gaseous Cr(C7H8)(C7H5N) (C7H8 has SMILES Cc1ccccc1, C7H5N has SMILES N#Cc1ccccc1), from the crystal with space group Pbca, 8 formula units per primitive cell by r²SCAN on an unrelaxed geometry taken from a crystal -> S = 1 − S = 0 energy difference 132 kJ mol⁻¹, S = 2 − S = 0 energy difference 345 kJ mol⁻¹